Calculated properties

According to PBE0-D3(BJ)//ωB97X-D3(BJ), the gas-phase dissociative electron attachment e⁻ + GeMe2(OH)2 → GeMe2(OH) + OH⁻ (remark: not checked against measurements) has a thermochemical threshold energy at 0 K of 2.87 eV.